Computed values

MgCd2HgSe4 (space group I-42m) by r²SCAN => bulk modulus B 51 GPa
Ni6MnFe5 (space group Cm) by SevenNet-0 (machine-learned potential) => bulk modulus B 128 GPa
TiNb2TaCo4Si4 (space group Pmm2) by PET-OMat-S (machine-learned potential) => bulk modulus B 179 GPa
KAgO2 (space group Cmcm) by MACE-MPA-0 (machine-learned potential) => bulk modulus B 30 GPa